Computed values

cubic iron (space group #229), decohesion at a (110) layer of interstitial hydrogen atoms, H coverage 4.55 atoms nm⁻² or 1 per 4 primitive 1×1 cells, no net cell charge, cleavage through a 1.97 Å interlayer gap | r2SCAN+rVV10 on rescaled PBEsol geometries | change in relaxed work of separation per H atom (bulk-to-surface segregation energy, negative if embrittling): -0.90 eV | relative change in relaxed work of separation with respect to the pure crystal: -10.9 %
Nb (space group Im-3m), cleavage through a sheet of interstitial H in the (110) plane, 3.24 H per nm² or 1 per 4 primitive cells of the plane, neutral cell, cut between atomic planes 2.34 Å apart | PBEsol on rescaled r2SCAN geometries | change in relaxed work of separation per H atom (bulk-to-surface segregation energy, negative if embrittling): -0.50 eV | relative change in relaxed work of separation with respect to the pure crystal: -5.7 %